Simulation summary

Sc3AlO (space group Cmcm, No. 63), (130) facet, terminated by Al over 3 Sc; r2SCAN; mean tensile surface stress (τ11 + τ22)/2: 1.1 N/m
Zr8Pd3Zn (space group P4/mmm, No. 123), (101) facet, terminated by a half-occupied layer of Zn over Zr; r2SCAN; mean tensile surface stress (τ11 + τ22)/2: 2.1 N/m
Tl2CeP2S7 (space group P21/c), (001) surface, ending in S over S and Tl; r2SCAN+rVV10; mean tensile surface stress (τ11 + τ22)/2: 0.0 N/m
V3S4 (space group P63/m), (11-20) surface, ending in half a plane of S over V; r2SCAN; mean tensile surface stress (τ11 + τ22)/2: 1.4 N/m